First-principles data

Q: What does optB88-vdW give for the (101) surface of Ca5PdAg4 [P4/mmm] (14.1 Å film)?
A: The density of states within about 0.2 eV of the Fermi level is 0.582 states/eV per atom.

Q: What does DFT-LDA give for tetragonal Mg6AgAl [I4/mmm, tetragonal]?
A: The density of states within about 0.2 eV of the Fermi level is 0.361 states/eV per atom.

Q: What does r²SCAN give for a (100)-oriented tetragonal CaIr2GaSi surface [P4/nmm, tetragonal] (8.2 Å film)?
A: The density of states within about 0.2 eV of the Fermi level is 0.402 states/eV per atom.

Q: What does GGA-PBEsol give for a (0001) film of Rh2In3 (about 11 Å thick, with Cd for the outermost In)?
A: The density of states within about 0.2 eV of the Fermi level is 0.592 states/eV per atom.

Q: What does r2SCAN+rVV10 give for a (110)-oriented tetragonal MoNi2Zn surface [P4/mmm, tetragonal] (5.6 Å film) (remark: doubtful)?
A: The density of states within about 0.2 eV of the Fermi level is 0.817 states/eV per atom.

Q: What does GGA-PBEsol give for a (100)-oriented tetragonal ZrS surface [P4/nmm, tetragonal] (5.4 Å film) (remark: doubtful: the cell's symmetry or starting geometry may have kept it from a lower structure)?
A: The density of states within about 0.2 eV of the Fermi level is 0.985 states/eV per atom.

Task: estimate the GGA-PBEsol result for a (010)-oriented orthorhombic TiCoAl4 surface [Amm2, orthorhombic] (9.8 Å film).
Answer: density of states within about 0.2 eV of the Fermi level 0.674 states/eV per atom

Task: estimate the r²SCAN result for a (100)-oriented monoclinic Sr2Pt2Sn surface [C2/c, monoclinic] (9.8 Å film) (remark: doubtful).
Answer: density of states within about 0.2 eV of the Fermi level 0.337 states/eV per atom

Q: What does vdW-DF2 give for a (100)-oriented tetragonal Ba2Cu3Se2O2 surface [I4/mmm, tetragonal] (8.0 Å film) (remark: doubtful)?
A: The density of states within about 0.2 eV of the Fermi level is 0.240 states/eV per atom.

Q: What does r²SCAN give for the (110) surface of YAu4Sn [P4/mmm] (10.3 Å film)?
A: The density of states within about 0.2 eV of the Fermi level is 0.356 states/eV per atom.

Task: estimate the DFT-LDA result for a (11-20) surface slab of CuCoS2 (about 12 Å thick (on the ordered crystal's own axes), with Zn for the outermost Co).
Answer: density of states within about 0.2 eV of the Fermi level 0.500 states/eV per atom

Task: estimate the GGA-PBEsol result for a (010)-oriented orthorhombic Pt5NiGe4 surface [Amm2, orthorhombic] (5.2 Å film) (remark: doubtful).
Answer: density of states within about 0.2 eV of the Fermi level 0.532 states/eV per atom

Q: What does rVV10 give for tetragonal Pd5BiSe2 [I4/mmm, tetragonal]?
A: The density of states within about 0.2 eV of the Fermi level is 0.566 states/eV per atom, the shear modulus (Hill average) is 14.99 GPa, the Young's modulus (Hill average) is 40.64 GPa, the elastic constant C11 is 80.82 GPa, the elastic constant C12 is 26.51 GPa and the elastic constant C13 is 40.83 GPa.

Task: estimate the GGA-PBEsol result for the (101) surface of Ir5Pt [P4/mmm] (10.6 Å film).
Answer: density of states within about 0.2 eV of the Fermi level 1.095 states/eV per atom

Q: What does GAM give for a (001)-oriented monoclinic TiVSi4 surface [C2/m, monoclinic] (7.1 Å film)?
A: The density of states within about 0.2 eV of the Fermi level is 0.387 states/eV per atom.

Task: estimate the HSE result for a (001)-oriented orthorhombic CrIr2 surface [Cmcm, orthorhombic] (6.4 Å film).
Answer: density of states within about 0.2 eV of the Fermi level 0.552 states/eV per atom